First-principles data

Crystal  Space group  Functional  Result
Nb$_{12}$VSn$_3$  Pmmm  r2SCAN  mean Bader basin volume V$_{Bader}$ of Nb 17.6 Å³; mean Bader basin volume V$_{Bader}$ of V 14.0 Å³; mean Bader basin volume V$_{Bader}$ of Sn 22.4 Å³
Ag$_2$Au$_6$Ga  Immm  r2SCAN  mean Bader basin volume V$_{Bader}$ of Ag 18.3 Å³; mean Bader basin volume V$_{Bader}$ of Au 21.4 Å³; mean Bader basin volume V$_{Bader}$ of Ga 11.9 Å³
Mg$_2$Ni$_3$Sb  R$\bar{3}$m  r2SCAN  mean Bader basin volume V$_{Bader}$ of Mg 6.0 Å³; mean Bader basin volume V$_{Bader}$ of Ni 17.8 Å³; mean Bader basin volume V$_{Bader}$ of Sb 24.1 Å³
BaPdAuAl$_2$  P4/nmm  r2SCAN  mean Bader basin volume V$_{Bader}$ of Ba 25.1 Å³; mean Bader basin volume V$_{Bader}$ of Pd 26.9 Å³; mean Bader basin volume V$_{Bader}$ of Au 35.8 Å³; mean Bader basin volume V$_{Bader}$ of Al 11.3 Å³
SnTaS$_3$  Pnma  r2SCAN+rVV10  mean Bader basin volume V$_{Bader}$ of Sn 22.7 Å³; mean Bader basin volume V$_{Bader}$ of Ta 12.5 Å³; mean Bader basin volume V$_{Bader}$ of S 24.2 Å³
BaMg$_2$RuGa  P4/mmm  r2SCAN  mean Bader basin volume V$_{Bader}$ of Ba 30.3 Å³; mean Bader basin volume V$_{Bader}$ of Mg 11.2 Å³; mean Bader basin volume V$_{Bader}$ of Ru 47.4 Å³; mean Bader basin volume V$_{Bader}$ of Ga 26.5 Å³
RbNa$_2$PSe$_4$  P$\bar{4}$2$_1$c  r2SCAN+rVV10  mean Bader basin volume V$_{Bader}$ of Rb 26.4 Å³; mean Bader basin volume V$_{Bader}$ of Na 10.2 Å³; mean Bader basin volume V$_{Bader}$ of P 14.9 Å³; mean Bader basin volume V$_{Bader}$ of Se 38.1 Å³
Ta$_5$Mn  P4/mmm  r2SCAN  mean Bader basin volume V$_{Bader}$ of Ta 17.2 Å³; mean Bader basin volume V$_{Bader}$ of Mn 14.7 Å³
V$_2$CrPt$_8$  C2/m  r2SCAN  mean Bader basin volume V$_{Bader}$ of V 9.0 Å³; mean Bader basin volume V$_{Bader}$ of Cr 9.7 Å³; mean Bader basin volume V$_{Bader}$ of Pt 16.9 Å³
ScPd$_5$Pt$_6$  Immm  r2SCAN  mean Bader basin volume V$_{Bader}$ of Sc 9.0 Å³; mean Bader basin volume V$_{Bader}$ of Pd 14.4 Å³; mean Bader basin volume V$_{Bader}$ of Pt 17.1 Å³
Ti6MnSn2  P-62m  r2SCAN  mean Bader basin volume V$_{Bader}$ of Ti 13.1 Å³; mean Bader basin volume V$_{Bader}$ of Mn 21.9 Å³; mean Bader basin volume V$_{Bader}$ of Sn 29.0 Å³
Cs$_2$U$_3$TaO$_{12}$  C2/m  r2SCAN+U  mean Bader basin volume V$_{Bader}$ of Cs 40.7 Å³; mean Bader basin volume V$_{Bader}$ of U 14.7 Å³; mean Bader basin volume V$_{Bader}$ of Ta 9.0 Å³; mean Bader basin volume V$_{Bader}$ of O 16.5 Å³
CaCrO$_4$  Cmcm  r2SCAN  mean Bader basin volume V$_{Bader}$ of Ca 11.9 Å³; mean Bader basin volume V$_{Bader}$ of Cr 6.9 Å³; mean Bader basin volume V$_{Bader}$ of O 15.8 Å³
Cs$_5$RbF$_6$  C2/m  r2SCAN  mean Bader basin volume V$_{Bader}$ of Cs 35.8 Å³; mean Bader basin volume V$_{Bader}$ of Rb 27.4 Å³; mean Bader basin volume V$_{Bader}$ of F 18.2 Å³
PoO(SeO3)  Ima2  r2SCAN  mean Bader basin volume V$_{Bader}$ of Po 16.8 Å³; mean Bader basin volume V$_{Bader}$ of Se 15.4 Å³; mean Bader basin volume V$_{Bader}$ of O 15.4 Å³
Ba$_2$Ga$_3$Al$_5$  Ibam  r2SCAN  mean Bader basin volume V$_{Bader}$ of Ba 26.2 Å³; mean Bader basin volume V$_{Bader}$ of Ga 28.6 Å³; mean Bader basin volume V$_{Bader}$ of Al 18.1 Å³
La$_2$Pd$_3$AlSn$_4$  P$\bar{4}$m2  r2SCAN  mean Bader basin volume V$_{Bader}$ of La 23.5 Å³; mean Bader basin volume V$_{Bader}$ of Pd 23.0 Å³; mean Bader basin volume V$_{Bader}$ of Al 12.8 Å³; mean Bader basin volume V$_{Bader}$ of Sn 25.0 Å³
CaPtAu  Imma  r2SCAN  mean Bader basin volume V$_{Bader}$ of Ca 13.5 Å³; mean Bader basin volume V$_{Bader}$ of Pt 23.4 Å³; mean Bader basin volume V$_{Bader}$ of Au 22.4 Å³
NiMnTeO$_6$  P4$_2$nm  r2SCAN+U  mean Bader basin volume V$_{Bader}$ of Ni 8.2 Å³; mean Bader basin volume V$_{Bader}$ of Mn 6.8 Å³; mean Bader basin volume V$_{Bader}$ of Te 8.6 Å³; mean Bader basin volume V$_{Bader}$ of O 11.5 Å³
SnSe5  C2/m  r2SCAN+rVV10  mean Bader basin volume V$_{Bader}$ of Sn 16.6 Å³; mean Bader basin volume V$_{Bader}$ of Se 27.1 Å³
La$_2$Pt$_4$Al$_3$Si  P$\bar{4}$m2  r2SCAN  mean Bader basin volume V$_{Bader}$ of La 20.8 Å³; mean Bader basin volume V$_{Bader}$ of Pt 28.6 Å³; mean Bader basin volume V$_{Bader}$ of Al 7.1 Å³; mean Bader basin volume V$_{Bader}$ of Si 14.1 Å³
HoAgSe$_2$  I4$_1$md  r2SCAN  mean Bader basin volume V$_{Bader}$ of Ag 21.1 Å³; mean Bader basin volume V$_{Bader}$ of Ho 15.8 Å³; mean Bader basin volume V$_{Bader}$ of Se 30.3 Å³
CaGa$_5$  I4/mmm  r2SCAN  mean Bader basin volume V$_{Bader}$ of Ca 14.7 Å³; mean Bader basin volume V$_{Bader}$ of Ga 21.0 Å³
La2NiCu3Ge4  P-4m2  r2SCAN  mean Bader basin volume V$_{Bader}$ of La 21.2 Å³; mean Bader basin volume V$_{Bader}$ of Ni 14.8 Å³; mean Bader basin volume V$_{Bader}$ of Cu 14.7 Å³; mean Bader basin volume V$_{Bader}$ of Ge 19.3 Å³
SrCuZn$_6$  P4/mmm  r2SCAN  mean Bader basin volume V$_{Bader}$ of Sr 19.0 Å³; mean Bader basin volume V$_{Bader}$ of Cu 15.3 Å³; mean Bader basin volume V$_{Bader}$ of Zn 18.5 Å³
CaMg3Au4  P4/mmm  r2SCAN  mean Bader basin volume V$_{Bader}$ of Ca 12.4 Å³; mean Bader basin volume V$_{Bader}$ of Mg 6.2 Å³; mean Bader basin volume V$_{Bader}$ of Au 30.5 Å³
BaCaS$_2$  P4/nmm  r2SCAN+rVV10  mean Bader basin volume V$_{Bader}$ of Ba 26.1 Å³; mean Bader basin volume V$_{Bader}$ of Ca 14.7 Å³; mean Bader basin volume V$_{Bader}$ of S 35.9 Å³
SrLaVO$_4$  Cc  r2SCAN+U  mean Bader basin volume V$_{Bader}$ of Sr 16.0 Å³; mean Bader basin volume V$_{Bader}$ of La 18.5 Å³; mean Bader basin volume V$_{Bader}$ of V 7.5 Å³; mean Bader basin volume V$_{Bader}$ of O 13.3 Å³
Ba$_4$CaB$_3$N$_6$  Im$\bar{3}$m  r2SCAN  mean Bader basin volume V$_{Bader}$ of Ba 25.3 Å³; mean Bader basin volume V$_{Bader}$ of Ca 12.4 Å³; mean Bader basin volume V$_{Bader}$ of B 4.1 Å³; mean Bader basin volume V$_{Bader}$ of N 20.1 Å³
La$_2$Zn$_5$Pb  Cmcm  r2SCAN  mean Bader basin volume V$_{Bader}$ of La 23.6 Å³; mean Bader basin volume V$_{Bader}$ of Zn 18.8 Å³; mean Bader basin volume V$_{Bader}$ of Pb 34.3 Å³
HgAuF$_5$  P$\bar{1}$  r2SCAN+rVV10  mean Bader basin volume V$_{Bader}$ of Hg 17.2 Å³; mean Bader basin volume V$_{Bader}$ of Au 17.4 Å³; mean Bader basin volume V$_{Bader}$ of F 11.9 Å³
AgTeF$_5$  C2/c  r2SCAN  mean Bader basin volume V$_{Bader}$ of Ag 21.1 Å³; mean Bader basin volume V$_{Bader}$ of Te 13.5 Å³; mean Bader basin volume V$_{Bader}$ of F 16.8 Å³